First-principles data

Within DD-r2SCANH with spin-orbit coupling, cadmium indium selenide (CdIn2Se4) (P-42m, no. 111) is found to have a minimum direct energy gap less the fundamental gap with the dielectric-dependent hybrid DD-r²SCANH of 0.00 eV.

lithium aluminum tin sulfide (LiAlSnS4) (I-4, no. 82) was studied in DD-r2SCANH with spin-orbit coupling, where its minimum direct energy gap less the fundamental gap with the dielectric-dependent hybrid DD-r²SCANH equals 0.05 eV.

Within DD-r2SCANH with spin-orbit coupling, potassium sodium indium phosphide (K2NaInP2) (Ibam, no. 72) is found to have a minimum direct energy gap less the fundamental gap with the dielectric-dependent hybrid DD-r²SCANH of 0.00 eV.

Within DD-r2SCANH, TiPN3 (Amm2) is found to have a minimum direct energy gap less the fundamental gap with the dielectric-dependent hybrid DD-r²SCANH of 0.00 eV.

SrBiO2Br (Cmcm) was studied in DD-r2SCANH with spin-orbit coupling, where its minimum direct energy gap less the fundamental gap with the dielectric-dependent hybrid DD-r²SCANH equals 0.17 eV.

TeCl4 (Fdd2, no. 43) was studied in DD-r2SCANH with spin-orbit coupling, where its minimum direct energy gap less the fundamental gap with the dielectric-dependent hybrid DD-r²SCANH equals 0.26 eV.

Within DD-r2SCANH, potassium lithium magnesium sulfide (KLiMgS2) (I-4m2, no. 119) is found to have a minimum direct energy gap less the fundamental gap with the dielectric-dependent hybrid DD-r²SCANH of 0.27 eV.

NbNBr2 (P21/m, no. 11) was studied in DD-r2SCANH with spin-orbit coupling, where its minimum direct energy gap less the fundamental gap with the dielectric-dependent hybrid DD-r²SCANH equals 0.00 eV.